Simulation summary

formula  case  theory  remark  Bader charge of the Mg atom [e]  total Bader charge of the ligands [e]  outward displacement of the Mg atom [Å]  length of the Mg atom's shortest bond to the surface [Å]  number of the Mg atom's remaining bonds to the surface
MgF2(110)  top Mg atom (originally bonded to 5 F) carrying 2 acnac (the surface has 2 F fewer; acnac = 4-iminopent-2-en-2-olate), 1.58 nm² cell  r2SCAN+rVV10  a state may be metastable  1.78  -1.71  0.20  1.97  4